| Compound | Symmetry | Case | Theory | ΔE_sub [eV] |
|---|---|---|---|---|
| LuSi2NbO8 | I-4, No. 82 | Ge_Si (site 2 of 2), on 1 of 8 sublattice sites | SevenNet-0 (machine-learned potential) | 3.21 |